{"formula": "tetragonal MgCdO2", "sg": "I-42d, no. 122", "xc": "DFT-HSE06", "cell length a [Å]": 4.845, "length of lattice vector c [Å]": 9.441}
{"formula": "cubic Cs2TcBr6", "sg": "Fm-3m, no. 225", "xc": "PET-OMat-S (machine-learned potential)", "atomic volume [Å^3/atom]": 38}
{"formula": "Heusler MnCo2Si", "xc": "DFT-PBEsol", "average DOS within approximately ±0.4 eV of the Fermi level [states/eV per atom]": 0.386, "degree of spin polarisation around E_F [%]": 58.91, "largest atomic spin magnetic moment [μB]": 2.935, "measured": "ordered moment 3.57 μB (Heusler, for Mn)"}
{"formula": "MgHfZrAg", "case": "(110)-oriented film, thickness: approx. 9 Å", "xc": "DFT-PBEsol", "E_vac − E_F [eV]": 3.8}
{"formula": "hexagonal FeAl6Si2", "sg": "P-62m, no. 189", "xc": "BEEF-vdW", "calculated band gap E_g [eV]": 0.0}
{"formula": "monoclinic Cu2HgGeS3Te(010) slab", "sg": "Cm, no. 8", "case": "11.9 Å thick film", "xc": "r2SCAN+SOC", "conduction band minimum below the vacuum level [eV]": 4.7}
{"formula": "tetragonal Zr3Co2Ag", "sg": "P4/mmm, no. 123", "xc": "DFT-HSE06", "remark": "doubtful: the cells may be in different spin or electronic states, so their differences needn't come from the stated change", "average DOS within approximately ±0.4 eV of the Fermi level [states/eV per atom]": 0.894}
{"formula": "cubic Sr2OsH6", "sg": "Fm-3m, no. 225", "case": "neutral osmium vacancy (VOs), supercell size: 72 atoms, reference: pure elements", "xc": "DFT-r2SCAN", "formation energy E_f [eV]": 6.7}